crystal; space group; system; method; remark; G₀W₀ minimum band-edge margin for overall water splitting at neutral pH on the lowest-energy surface [eV]
La₃LiS₇Si (101̄0) surface; P6₃, No. 173; against: water; band alignment in G0W0 (on r2SCAN's bands); -; 0.54
RbPb2I4Br; I4/mcm; (001) surface, against: water; band alignment in G0W0 (on r2SCAN's bands); "about 0.5 eV less on a face of like energy; the crystal distorts in a learned potential"; 1.04
AlNaTe₂ (1 0 1) surface; I4̄2d, No. 122; against: water; band alignment in G0W0 (on r2SCAN's bands); from the mean of two faces 0.4 eV apart; 1.11